Task: estimate the r²SCAN+SOC result for a (101) slab of tetragonal WRh3Al2 (space group P4/mmm) (film 11.0 angstroms in thickness).
Answer: workfunction 3.99 eV

Q: What does vdW-DF3-opt2 give for a (110) slab of tetragonal Ti2FePtSb2 (space group I-42d) (film 4.3 angstroms in thickness)?
A: The EA is 4.31 eV.

Q: What does WC give for rhombohedral RuNi4Si10 (space group R-3m)?
A: The density of states within about 0.4 eV of the Fermi energy is 0.274 states/eV per atom.

Task: estimate the rVV10 result for a Ta-on-Hf substitution in trigonal HfSnSe2Te2 (space group P-3m1) (substituted fraction x = 1/4).
Answer: density of states within about 0.4 eV of the Fermi energy 0.309 states/eV per atom

Q: What does HSEsol give for CuInGa3 (space group P21/m)?
A: The density of states within about 0.2 eV of the Fermi energy is 0.275 states/eV per atom.

Task: estimate the DFT (r2SCAN) result for a B-on-N substitution in hexagonal ZrMo2N3 (space group P6_3/mcm) (5.56% B doping).
Answer: lattice constant a 5.088 Å, c lattice constant 5.773 Å, average of the 6 shortest interatomic distances from the doping site 2.252 Å and ΔV/V (per-atom volumes) 0.893 %

Q: What does DFT (PBEsol) give for a Nb-on-Sc substitution in thortveitite (Sc2Si2O7) (space group C2/m) (substituted fraction x = 1/6)?
A: The calculated widest DOS gap near the Fermi level EF is 3.563 eV and the calculated ε(lowest unoccupied) − ε(highest occupied) is 0.031 eV.

Q: What does DFT (LDA) give for a Cd-on-Ca substitution in tetragonal Sr2CaAu2 (space group P4/mbm) (substituted fraction x = 1/6)?
A: The density of states within about 0.4 eV of the Fermi energy is 0.568 states/eV per atom.

Q: What does r²SCAN+rVV10 give for rhombohedral PbSnSSe (space group R3m)?
A: The volume is 26.5 Å³ per atom.

Task: estimate the hybrid DFT (HSE06) result for a neutral vacancy on the Na sublattice (site 1 of 3) in trigonal Na2SO3 (space group P-3) (36-site supercell, all Δμ = 0 relative to the elemental phases) (remark: doubtful: it includes the strain energy of another functional's geometry).
Answer: formation energy 4.21 eV

Q: What does DFT (r2SCAN) give for a Co-on-Zr substitution in tetragonal BaZrO3 (space group I4/mcm) (substituted fraction x = 1/6)?
A: The lattice constant a is 5.902 Å, the c lattice constant is 8.310 Å, the average of the 6 shortest interatomic distances from the doping site is 2.013 Å and the ΔV/V (per-atom volumes) is -2.658 %.

Q: What does hybrid DFT (HSE06) give for Ag3AsS4 (space group I-42m)?
A: The calculated widest DOS gap near the Fermi level EF is 1.603 eV and the calculated ε(lowest unoccupied) − ε(highest occupied) is 1.603 eV.

Task: estimate the r²SCAN+SOC result for the (100) surface of Pd8Au2Te (space group C2/m) (6.9 Å film).
Answer: density of states within about 0.2 eV of the Fermi energy 0.748 states/eV per atom

Q: What does DFT (r2SCAN) give for a (11-20) slab of rhombohedral SrZn3 (space group R-3m) (film 8.6 angstroms in thickness)?
A: The average nearest-neighbor distance is 2.711 Å, the film thickness measured between the outermost atomic centers is 6.853 Å and the minimum interatomic distance is 2.531 Å.

Task: estimate the DFT (LDA) result for a (100) slab of tetragonal CuGaAl (space group P4/nmm) (film 22.4 angstroms in thickness).
Answer: density of states within about 0.2 eV of the Fermi energy 0.352 states/eV per atom

Q: What does DFT (r2SCAN) give for an In-on-Ge substitution in monoclinic CdGePAs (space group C2) (substituted fraction x = 1/10)?
A: The lattice constant a is 8.306 Å, the b is 11.18 Å, the c lattice constant is 5.827 Å, the average of the 4 shortest interatomic distances from the doping site is 2.564 Å and the ΔV/V (per-atom volumes) is 1.183 %.

Q: What does PBEsol+SOC give for a Lu-on-Gd substitution in orthorhombic RbGd2CuS4 (space group Cmcm) (12.5% Lu doping) (remark: doubtful)?
A: The total spin magnetic moment of the cell is 48.67 μB, the highest spin magnetic moment among all atomic sites is 6.714 μB and the largest magnitude of the atomic orbital moment μL is 0.045 μB.

Task: estimate the hybrid DFT (HSE06) result for a Fe-on-Sn substitution in stannite Cu2CdSnSe4 (space group I-42m) (substituted fraction x = 1/4).
Answer: calculated widest DOS gap near the Fermi level EF 0.615 eV, calculated ε(lowest unoccupied) − ε(highest occupied) 0.000 eV, total spin magnetic moment of the cell 4 μB and highest spin magnetic moment among all atomic sites 3.770 μB
Experiment gives undoped Cu2CdSnSe4 (I-42m) a band gap of 0.9 eV.

Q: What does rVV10 give for a neutral Hf self-interstitial in trigonal Hf2ZrS4Se2 (space group P3m1) (36-site supercell, all Δμ = 0 relative to the elemental phases)?
A: The formation energy is -1.33 eV.

Q: What does DFT (PBEsol) give for a Bi-on-Te substitution (site 3 of 3) in triclinic BaAg2SiSTe3 (space group P1) (16.7% Bi doping) (remark: doubtful)?
A: The total spin magnetic moment of the cell is 0.209 μB and the highest spin magnetic moment among all atomic sites is 0.035 μB.

Q: What does r²SCAN+SOC give for the (110) surface of Mg3AgCu2 (space group P4/mmm) (4.4 Å film) (remark: doubtful: it includes the strain energy of another functional's geometry)?
A: The surface formation energy is 0.96 J m-2.

Q: What does hybrid DFT (HSE06) give for Ti2Ir2Au (space group P4/mbm)?
A: The density of states within about 0.4 eV of the Fermi energy is 0.429 states/eV per atom.

Q: What does r²SCAN+rVV10 give for orthorhombic Sr2ZnO3 (space group Immm)?
A: The calculated widest DOS gap near the Fermi level EF is 1.422 eV and the calculated ε(lowest unoccupied) − ε(highest occupied) is 1.422 eV.

Task: estimate the hybrid DFT (HSE06) result for monoclinic AgAsO3 (space group C2/m).
Answer: calculated energy band gap 1.86 eV

Task: estimate the DFT (r2SCAN) result for a neutral interstitial N atom in tetragonal Sr2Cu4GeAs3 (space group P-4m2) (30-atom supercell).
Answer: density of states within about 0.4 eV of the Fermi energy 0.299 states/eV per atom

Task: estimate the DFT (r2SCAN) result for orthorhombic BaPd2Al5 (space group Immm).
Answer: density of states within about 0.2 eV of the Fermi energy 0.310 states/eV per atom

Q: What does r²SCAN+rVV10 give for a Ru-on-Lu substitution in M-type LuTaO4 (substituted fraction x = 1/4) (remark: doubtful)?
A: The calculated widest DOS gap near the Fermi level EF is 0.876 eV.

Task: estimate the DFT (r2SCAN) result for a neutral Sb vacancy (site 2 of 2) in CsKMg2Sb2 (space group P4mm) (24-atom cell, from the pure elements).
Answer: formation energy 3.70 eV

Q: What does DFT (PBEsol) give for a (001) film of ZrAg4 (about 14 Å thick ({110} on the underlying cubic axes), with Cu for the outermost Ag)?
A: The density of states within about 0.2 eV of the Fermi energy is 0.486 states/eV per atom.

Task: estimate the hybrid DFT (HSE06) result for a (010) slab of orthorhombic RbAu2PSe4 (space group I222) (film 8.0 angstroms in thickness).
Answer: ionization energy 6.00 eV

Task: estimate the DFT (r2SCAN) result for a neutral vacancy on the Na sublattice in cubic NaAu3HfTe4 (space group P-43m) (36-site supercell, all Δμ = 0 relative to the elemental phases).
Answer: formation energy 1.64 eV

Q: What does PET-MAD-S 1.6 (machine-learned potential) give for tetragonal Ru2IrCuAl2 (space group P4/mmm)?
A: The volume is 13.2 Å³ per atom.